First-principles data

r2SCAN meta-GGA run on BaMnNa2O8V2 [P-3, #147] finished: maximum local magnetic moment = 4.08 μ_B, μ_0M = 0.00 T, energy change from FM to the most stable non-FM ordering = -1 meV per magnetic atom
r2SCAN meta-GGA run on B3Ca2H13 [Pm, #6] finished: density = 1.25 g/cm3, energy above the convex hull of competing phases = 29 meV/atom, cohesive energy of the solid = 3.35 eV atom⁻¹
r2SCAN meta-GGA run on PbSr [Cmcm, #63] finished: bulk elastic modulus = 31 GPa
HSE06 hybrid DFT run on CuMgN [I4/mmm, #139] finished: net magnetization = 0.00 Bohr magnetons per atom
r2SCAN0 run on AsBeCsO4 [Pna21, #33] finished: net magnetization = 0.00 Bohr magnetons per atom
r2SCAN+rVV10 run on Rb2AgPtI6 [P21/c], no spin finished: volume per atom = 36.1 Å3/atom
r2SCAN meta-GGA run on AgCdHf2 [P4/nmm, #129] finished: G = 51 GPa, Young's modulus (Y) = 132 GPa
r2SCAN meta-GGA run on GdAu2 [Imma] finished: G = 16 GPa, Young's modulus (Y) = 46 GPa
vdW-DF3-opt2 run on Na3S5ScTi [Cm, #8] finished: net magnetization = 0.00 Bohr magnetons per atom
r2SCAN meta-GGA run on Ba3CaNd2Zn12 [Imm2, #44] finished: volume per atom = 24.4 Å3/atom
r2SCAN meta-GGA run on BiF6Lu [P-6, #174] finished: density = 7.46 g/cm3, energy above the convex hull of competing phases = 30 meV/atom, cohesive energy of the solid = 4.96 eV atom⁻¹
G0W0 with the Wannier-Mott model (from r2SCAN) run on Br6Cu2Sn [P-1, #2] finished: lowest G₀W₀-BSE excitation energy at Q = 0 = 0.40 eV
r2SCAN meta-GGA run on EuF6Sc [Fm-3m, #225] (remark: the magnetic order is undecided) finished: maximum local magnetic moment = 5.87 μ_B, μ_0M = 0.46 T, energy change from FM to the most stable non-FM ordering = 0.0 meV per magnetic atom
r2SCAN+U+rVV10 run on Mn2CrBrCl5 [Cm] finished: density = 3.27 g/cm3, energy above the convex hull of competing phases = 15 meV/atom
r2SCAN meta-GGA run on AuIrMg2 [Fm-3m, #225] finished: formation enthalpy = -0.45 eV atom⁻¹
DFT (PBE) run on CeNiSi2 [Cmcm, #63] finished: net magnetization = 0.00 Bohr magnetons per atom